Computed values

amino-functionalized HfO<sub>2</sub>(001) (monoclinic phase, μ-NH<sub>2</sub> coverage 3.8/nm², μ-OH coverage 3.8/nm²), reaction N-H* + MoO2Cl2 → N-MoO2Cl* + HCl at a full inhibitor layer of aniline (bound by aniline + NH2* → C6H6N* + NH3; 3.8 per nm²), less one molecule per cell,, 1.06 nm² cell by r²SCAN+rVV10 (remark: not checked against measurements; the slab has a lower form) → energy change of reaction from isolated reactants to adsorbed products -1.14 eV, energy of the separated products relative to the separated reactants -0.44 eV
bare W(110), reaction [C7H5O2]* + HfCl4 → Cl* + [C7H5O2]HfCl3* at a full inhibitor layer of benzoic acid (bound by PhCOOH → C7H5O2* + ½ H2; 2.0 per nm²), 1.48 nm² cell, gas at 10 Pa by transition-state theory on optB88-vdW//r²SCAN+rVV10 (remark: not checked against measurements; a higher saddle may lie on the way; from a constrained structure, not a true saddle; the constraint may raise the top; with estimated vibrations) → decadic logarithm of the rate coefficient in s⁻¹ for reaction out of the adsorbed state at 250 °C 7.3
bare Cu(111), (tert-butylimido)tris(dimethylamido)tantalum adsorbed on a full inhibitor layer of aniline (bound by aniline → C6H6N* + ½ H2; 5.4 per nm²), less one molecule per cell,, 1.48 nm² cell, gas at 10 Pa by transition-state theory on r²SCAN+rVV10 (remark: not checked against measurements; with estimated vibrations) → common logarithm of the fraction of sites occupied by the intact molecule at equilibrium at 250 °C, disregarding reactions -10.0
alpha-cristobalite SiO<sub>2</sub>(101) with 4.9 surface NH<sub>2</sub> sites/nm², (cyclopentadienyl)tris(dimethylamido)hafnium adsorbed, 1.63 nm² cell, gas at 10 Pa by transition-state theory on rev-vdW-DF2//r²SCAN+rVV10 (remark: not checked against measurements; the slab has a lower form; the surface is metastable, as it has a lower form) → common logarithm of the fraction of sites occupied by the intact molecule at equilibrium at 250 °C, disregarding reactions -8.5
bare amorphous Al2O3, reaction [C6H5N]H* + Ru(EtCp)2 → [C6H5N]Ru(EtCp)* + EtCpH (Ru(EtCp)2 = bis(ethylcyclopentadienyl)ruthenium) at a full inhibitor layer of aniline (bound by aniline → C6H6N* + H*; 2.7 per nm²), less one molecule per cell,, 1.11 nm² cell by r²SCAN+rVV10 (remark: one patch of a glass that a learned potential made) → atoms-in-molecules (AIM) charge of the reacting N atom at the transition state -1.49 e, atoms-in-molecules (AIM) charge of the reacting H atom at the transition state 0.30 e, atoms-in-molecules (AIM) charge of the reacting Ru atom at the transition state 0.78 e, atoms-in-molecules (AIM) charge of the reacting C atom at the transition state -0.18 e
bare TiN(100), reaction Mo(CO)6 → Mo(CO)5* + CO* at a full inhibitor layer of hexafluoroacetylacetone (enol) (bound by Hhfac → C5HO2F6* + ½ H2; 2.8 per nm²), less one molecule per cell,, 1.78 nm² cell by rev-vdW-DF2//r²SCAN+rVV10 (remark: not checked against measurements; its electronic state is in doubt) → transition-state energy relative to the separated reactants 1.42 eV, E<sub>a</sub> from the adsorbed state 1.53 eV, ΔE<sub>TS</sub>, inhibited minus uninhibited surface, each at its best site 1.99 eV, energy change of reaction from isolated reactants to adsorbed products 0.59 eV
0.25 ML O(hcp)/Ru(0001) in the (2×2) phase, methoxo(methyl)bis(methylcyclopentadienyl)hafnium adsorbed, 1.01 nm² cell by transition-state theory on r²SCAN+rVV10 (remark: not checked against measurements; crowded by its periodic images) → Arrhenius parameter E<sub>a</sub> of molecular desorption at 250 °C 1.89 eV, log10 of the pre-exponential factor for molecular desorption in s⁻¹ at 250 °C 21.7, log10 of the molecular desorption rate constant in s⁻¹ at 150 °C -0.9, log10 of the molecular desorption rate constant in s⁻¹ at 250 °C 3.4, log10 of the molecular desorption rate constant in s⁻¹ at 350 °C 6.3, log10 of the molecular desorption rate constant in s⁻¹ at 450 °C 8.4
clean (110) surface of molybdenum, reaction MoCl5 → MoCl5* (between the inhibitors) at a full inhibitor layer of hexanethiol (bound by HexSH → C6H13S* + ½ H2; 5.9 per nm²), less one molecule per cell,, 1.54 nm² cell by rev-vdW-DF2//r²SCAN+rVV10 (remark: not checked against measurements; the adsorbed precursor is ionized, so this holds only at about one per cell; the inhibitors move aside, over an unknown barrier; the reference layer relaxed to a lower form; the top may be a constrained point on the way into the layer) → E<sub>a</sub> from the adsorbed state 0.74 eV